Computed values

Calculations on monoclinic InGaSe3 in Cc, monoclinic with r2SCAN yield an E_form of -0.7 eV/atom.